Simulation summary

WSiC2 [R3m] was studied in MACE-MPA-0 (machine-learned potential), where its cell volume per atom equals 11.5 Å3/atom.